First-principles data

We ran phonons at Γ and the response to a field (r²SCAN+rVV10) on CdAsP in I2₁2₁2₁, #24 (temperature: 600, bands: hse06, carriers: electrons, doping: 19) and found that its static relative permittivity supplied to AMSET is 15.4 and its effective polar phonon energy is 16 meV.

When W9C4 in R32 is calculated with isotropic Eliashberg theory in r²SCAN, the superconducting critical temperature T_c from the isotropic Eliashberg equations is 3.3 K.